First-principles data

We ran r²SCAN+rVV10 on ordered Mg0.5Hg0.5Te [Pmn2_1] and found that its ∂Eg/∂p is 76.5 meV/GPa, its computed hydrostatic deformation potential of the gap (dE_g/dlnV) is -3.10 eV, its computed aV (lowest direct gap) is -3.22 eV and its bulk modulus of elasticity is 40.6 GPa.